Simulation summary

Zn3Ag4 (No. 139) by r2SCAN+rVV10 => density 9.61 g cm⁻³, energy relative to competing phases 14 meV atom⁻¹, cohesive energy E_c 2.57 eV per atom, N(E_F) 0.24 per eV per atom
IrNi2Ba2 (No. 166) by r2SCAN+rVV10 => density 6.87 g cm⁻³, energy relative to competing phases 1 meV atom⁻¹, cohesive energy E_c 4.49 eV per atom, N(E_F) 0.42 per eV per atom
GaSrAsO (No. 186) by r2SCAN+rVV10 => density 5.04 g cm⁻³, energy relative to competing phases -82 meV atom⁻¹, cohesive energy E_c 4.55 eV per atom
Ba4CaCu2O9C (No. 38) by r2SCAN+U+rVV10 => density 5.40 g cm⁻³, energy relative to competing phases 8 meV atom⁻¹
PHSF2 (No. 14) by r2SCAN+rVV10 => density 2.15 g cm⁻³, energy relative to competing phases 15 meV atom⁻¹, cohesive energy E_c 3.61 eV per atom
In5Ir2 (No. 194) by r2SCAN => density 11.30 g cm⁻³, energy relative to competing phases 62 meV atom⁻¹, cohesive energy E_c 3.95 eV per atom, N(E_F) 0.11 per eV per atom
BaAu3Si2 (C2/m) by r2SCAN => density 9.65 g cm⁻³, energy relative to competing phases 20 meV atom⁻¹, cohesive energy E_c 4.08 eV per atom, N(E_F) 0.24 per eV per atom
Fe4Mn2BaO11 (No. 194) by r2SCAN+U => density 5.60 g cm⁻³, energy relative to competing phases 51 meV atom⁻¹
AuNa2 (No. 140) by r2SCAN => density 5.40 g cm⁻³, energy relative to competing phases -13 meV atom⁻¹, cohesive energy E_c 2.14 eV per atom, N(E_F) 0.29 per eV per atom
SnIn2ZnSr (No. 107) by r2SCAN+rVV10 => density 6.38 g cm⁻³, energy relative to competing phases 7 meV atom⁻¹, cohesive energy E_c 2.89 eV per atom, N(E_F) 0.21 per eV per atom
GaCdCuS3 (No. 20) by r2SCAN => density 4.58 g cm⁻³, energy relative to competing phases 23 meV atom⁻¹, cohesive energy E_c 3.49 eV per atom
Al15Mg8AgO32 (No. 166) by r2SCAN => density 3.76 g cm⁻³, energy relative to competing phases 22 meV atom⁻¹, cohesive energy E_c 5.97 eV per atom
Th3P4-type La3Te4 by PBEsol => density 7.13 g cm⁻³, energy relative to competing phases -17 meV atom⁻¹, N(E_F) 0.89 per eV per atom
AlZn2AgTe4 (No. 121) by r2SCAN => density 5.43 g cm⁻³, energy relative to competing phases 5 meV atom⁻¹, cohesive energy E_c 2.81 eV per atom
Rh5Ta2Ge (No. 55) by r2SCAN => density 13.48 g cm⁻³, energy relative to competing phases 13 meV atom⁻¹, cohesive energy E_c 6.49 eV per atom, N(E_F) 0.66 per eV per atom
ZrAsSe (No. 129) by r2SCAN+rVV10 => density 6.90 g cm⁻³, energy relative to competing phases 82 meV atom⁻¹, cohesive energy E_c 5.14 eV per atom, N(E_F) 0.35 per eV per atom
Ti7HfPb16O32 (No. 8), non-spin-polarized by r2SCANh => density 7.17 g cm⁻³
Bi4RbSe7 (No. 12) by r2SCAN+rVV10 => density 6.27 g cm⁻³, energy relative to competing phases 24 meV atom⁻¹, cohesive energy E_c 3.06 eV per atom
FeBe (Pm-3m), no spin by r2SCAN => density 6.22 g cm⁻³, cohesive energy E_c 3.96 eV per atom, N(E_F) 1.577 per eV per atom
ZnMg2Te3 (No. 9) by r2SCAN+rVV10 => density 4.35 g cm⁻³, energy relative to competing phases 14 meV atom⁻¹, cohesive energy E_c 2.99 eV per atom
wurtzstannite copper cadmium germanium sulfide by r2SCAN => density 4.62 g cm⁻³, energy relative to competing phases -3 meV atom⁻¹, cohesive energy E_c 3.58 eV per atom; vs measured: density 4.6067 g/cm³ (orthorhombic, X-ray density)
Cu2HgSnTe4 (I-42m) by r2SCAN => density 6.52 g cm⁻³, energy relative to competing phases 0 meV atom⁻¹, N(E_F) 0.03 per eV per atom; vs measured: density 6.76 g/cm³ (stannite, 300 K, X-ray)
yttrium monoaluminate (YAlO3) (No. 62) by r2SCAN => density 5.35 g cm⁻³, energy relative to competing phases -2 meV atom⁻¹, cohesive energy E_c 6.88 eV per atom; vs measured: density 5.35 g/cm³ (perovskite, from unit-cell volume)
alpha-zirconium monosilicide by r2SCAN => density 5.61 g cm⁻³, energy relative to competing phases -102 meV atom⁻¹, cohesive energy E_c 6.16 eV per atom, N(E_F) 0.22 per eV per atom; vs measured: density 5.66 g/cm³ (FeB type)
defect chalcopyrite zinc indium telluride by r2SCAN+rVV10 => density 5.72 g cm⁻³, energy relative to competing phases -17 meV atom⁻¹, cohesive energy E_c 2.90 eV per atom; vs measured: density 5.83 g/cm³ (defect chalcopyrite)
Ga5MgO8 (No. 216) by r2SCAN => density 5.58 g cm⁻³, energy relative to competing phases 117 meV atom⁻¹, cohesive energy E_c 4.84 eV per atom, N(E_F) 0.09 per eV per atom
Li2Zn5Si5O16 (P1) by r2SCAN+U => density 3.62 g cm⁻³, energy relative to competing phases 43 meV atom⁻¹
InLaO (No. 129) by r2SCAN+rVV10 => density 6.35 g cm⁻³, energy relative to competing phases 46 meV atom⁻¹, cohesive energy E_c 5.54 eV per atom, N(E_F) 0.48 per eV per atom
Ga4Cu4La3 (No. 71) by r2SCAN => density 6.92 g cm⁻³, energy relative to competing phases 35 meV atom⁻¹, cohesive energy E_c 4.00 eV per atom, N(E_F) 0.80 per eV per atom
GdSeI (Pmmn) by r2SCAN => density 5.21 g cm⁻³, energy relative to competing phases -16 meV atom⁻¹, cohesive energy E_c 4.53 eV per atom
Ag24RuP7Te32 (P1) by r2SCAN+rVV10 => density 6.29 g cm⁻³, cohesive energy E_c 2.89 eV per atom
Ni2Co2GdB (No. 35) by r2SCAN => density 9.07 g cm⁻³, energy relative to competing phases 60 meV atom⁻¹, cohesive energy E_c 5.11 eV per atom, N(E_F) 0.78 per eV per atom